PBEsol on HSE06 geometries gives a Si dangling bond (backed by two Si and one O) with B in place of the Si (charge 0; 0.9 Å into the Si from the interface; nearest its centre are B at 0.0 Å, O at 1.4 Å and Si at 2.1 Å) in a stack of HfO2 on Si(001) (remark: atoms' shifts narrowly missed their lab check; one small model of the interface) a defect-induced initial-state O 1s core-level shift for one atom 1.4 Å from the defect center of 0.45 eV, a mean initial-state Si 2p core-level shift (CLS) in binding energy due to the defect for 2 atoms at 2.1 Å from its centre of -0.04 eV, a defect-induced initial-state Si 2p core-level shift for one atom 2.8 Å from the defect center of 0.17 eV, a defect-induced initial-state Si 2p core-level shift for one atom 3.1 Å from the defect center of 0.02 eV, a defect-induced initial-state Si 2p core-level shift for one atom 3.3 Å from the defect center of 0.00 eV and a mean initial-state Si 2p core-level shift (CLS) in binding energy due to the defect for 3 atoms at 3.7 Å from its centre of 0.01 eV.
PBEsol on r2SCAN geometries gives interstitial O (1.8 Å into the amorphous HfO2 from the electrode's outer plane; nearest its centre are O at 0.0 Å, Al at 1.8 Å and Hf at 2.0 Å) in a stack of amorphous HfO2 between Ti3AlC(001) electrodes (remark: atoms' shifts narrowly missed their lab check; one small model of the interface; the stack's own moments are left out) a defect-induced initial-state O 1s core-level shift for one atom 3.2 Å from the defect center of -0.03 eV, a defect-induced initial-state O 1s core-level shift for one atom 3.4 Å from the defect center of 0.29 eV, a defect-induced initial-state Ti 2p core-level shift for one atom 3.4 Å from the defect center of -0.05 eV, a defect-induced initial-state O 1s core-level shift for one atom 3.5 Å from the defect center of 0.01 eV, a defect-induced initial-state Ti 2p core-level shift for one atom 3.5 Å from the defect center of -0.03 eV and a defect-induced initial-state O 1s core-level shift for one atom 3.6 Å from the defect center of -0.02 eV.
PBEsol on HSE06 geometries gives interstitial H (charge +1; 0.5 Å into the amorphous Al2O3 from the interface; nearest its centre are H at 0.0 Å, O at 1.0 Å and O at 2.3 Å) in a stack of β-phase Ga2O3(-201) with an amorphous Al2O3 overlayer (remark: atoms' shifts narrowly missed their lab check; one small model of the interface; the glass has partly ordered) a defect-induced initial-state O 1s core-level shift for one atom 1.0 Å from the defect center of 2.52 eV, a defect-induced initial-state O 1s core-level shift for one atom 2.3 Å from the defect center of 0.35 eV, a change in O 1s binding energy on introducing the defect (initial-state model, single-atom value, 3rd highest among 3 kinds of site 2.4 Å from the defect centre) of 0.27 eV, a defect-induced initial-state O 1s binding-energy shift for one atom 2.4 Å from the defect center (2nd highest value among 3 site types at that distance) of 0.43 eV, a defect-induced ΔE_B(O 1s) (initial state, one atom 2.4 Å from the defect center, highest of 3 distinct values there) of 0.52 eV and a change in Al 2p binding energy on introducing the defect (initial-state model, single-atom value, 3rd highest among 3 kinds of site 2.4 Å from the defect centre) of 0.62 eV.
PBEsol on HSE06 geometries predicts that N on O's site with added H (charge +5; spin moment 1 μB; 3.7 Å into the amorphous InGaZnO4 from the interface; nearest its centre are O at 0.7 Å, H at 1.0 Å and N at 1.0 Å) in a stack of a-Al2O3-coated a-InGaZnO4 (remark: atoms' shifts narrowly missed their lab check; one small model of the interface; includes a wider rearrangement of the stack; an unsure alignment; atoms move off their sites) has a defect-induced initial-state O 1s core-level shift for one atom 0.7 Å from the defect center of 2.64 eV, a defect-induced initial-state O 1s core-level shift for one atom 1.6 Å from the defect center of 2.54 eV, a defect-induced initial-state O 1s core-level shift for one atom 2.3 Å from the defect center of 1.09 eV, a defect-induced initial-state O 1s core-level shift for one atom 3.0 Å from the defect center of 0.81 eV, a defect-induced initial-state Zn 2p core-level shift for one atom 3.0 Å from the defect center of 0.68 eV and a defect-induced initial-state Ga 2p core-level shift for one atom 3.1 Å from the defect center of 0.71 eV.
PBEsol on HSE06 geometries gives interstitial H (charge +1; 0.6 Å into the amorphous InGaZnO4 from the interface; nearest its centre are H at 0.0 Å, O at 1.0 Å and O at 2.1 Å) in a stack of model 2 of an amorphous SiO2 film on amorphous InGaZnO4 (remark: atoms' shifts narrowly missed their lab check; one small model of the interface; atoms move off their sites) a defect-induced initial-state O 1s core-level shift for one atom 3.5 Å from the defect center of -0.04 eV, a defect-induced initial-state In 3d core-level shift for one atom 3.6 Å from the defect center of 0.17 eV, a defect-induced initial-state O 1s core-level shift for one atom 3.6 Å from the defect center of 0.13 eV and a defect-induced initial-state In 3d core-level shift for one atom 3.7 Å from the defect center of 0.77 eV.
PBEsol on HSE06 geometries gives interstitial H (charge -1; 4.2 Å into the orthorhombic Hf0.5Zr0.5O2 from the interface; nearest its centre are H at 0.0 Å, Zr at 1.9 Å and Hf at 2.0 Å) in a stack of orthorhombic Hf0.5Zr0.5O2(100) on amorphous SiO2 (remark: atoms' shifts narrowly missed their lab check; one small model of the interface; the alloy is an ordered stand-in) a defect-induced initial-state O 1s core-level shift for one atom 3.4 Å from the defect center of -0.13 eV and a defect-induced initial-state O 1s core-level shift for one atom 3.6 Å from the defect center of -0.22 eV.
PBEsol on HSE06 geometries predicts that a Si dangling bond (backed by two Si and one Ge, a model of the Pb1 centre) (charge -1; 0.7 Å into the Si0.5Ge0.5 from the interface; nearest its centre are Si at 0.0 Å, Si at 2.3 Å and Si at 2.3 Å) in a stack of Si0.5Ge0.5(001)/SiO2 heterostructure with the Si0.5Ge0.5 epitaxially strained to Si (remark: atoms' shifts narrowly missed their lab check; one small model of the interface; the alloy is an ordered stand-in) has a defect-induced O 1s core-level binding energy shift (initial-state approximation, single atom at 3.3 Å from the defect centre, higher-valued of 2 groups there) of -0.38 eV, a defect-induced initial-state O 1s core-level shift for one atom 3.6 Å from the defect center of -0.48 eV, an initial-state Si 2p core-electron binding energy shift (ΔCEBE) induced by the defect on one atom lying 3.6 Å from its centre, the lower in value of 2 classes at that radius of -0.36 eV, a defect-induced Si 2p core-level binding energy shift (initial-state approximation, single atom at 3.6 Å from the defect centre, higher-valued of 2 groups there) of -0.26 eV, a defect-induced initial-state O 1s core-level shift for one atom 3.7 Å from the defect center of -0.33 eV and a mean initial-state Si 2p core-level shift (CLS) in binding energy due to the defect for 2 atoms at 3.9 Å from its centre of -0.38 eV.
PBEsol on HSE06 geometries gives an O vacancy (charge +2; 1.0 Å into the amorphous InGaZn4O7 from the interface; nearest its centre are Zn at 2.1 Å, O at 2.6 Å and O at 2.8 Å) in a stack of amorphous Al2O3 on amorphous InGaZn4O7 (remark: atoms' shifts narrowly missed their lab check; one small model of the interface; includes a wider rearrangement of the stack) a defect-induced initial-state O 1s core-level shift for one atom 3.4 Å from the defect center of 0.03 eV, a defect-induced initial-state Al 2p core-level shift for one atom 3.5 Å from the defect center of 0.03 eV, an initial-state O 1s core-electron binding energy shift (ΔCEBE) induced by the defect on one atom lying 3.6 Å from its centre, the lower in value of 2 classes at that radius of 0.11 eV and a defect-induced O 1s core-level binding energy shift (initial-state approximation, single atom at 3.6 Å from the defect centre, higher-valued of 2 groups there) of 0.57 eV.